DFT results

formula, case, functional, remark, wave number (harmonic) [cm⁻¹]
"hydroxylated α-cristobalite SiO2(101) (single silanols, 4.9 OH/nm²)", "band of the torsion of OH bonded to Si (mixed with the bend of OH bonded to Al; one mode per cell) at the reacting site before the step Al-O-H* + Hf(NMe2)4 → Al-O-Hf(NMe2)3* + HNMe2 (earlier: AlMe3 monomer binds at O-H and loses Me as CH4, then H2O replaces the grafted group's Me with OH, releasing CH4 (twice)), 1.6 nm² supercell", rev-vdW-DF2, such values missed their lab check in r2SCAN+rVV10, 906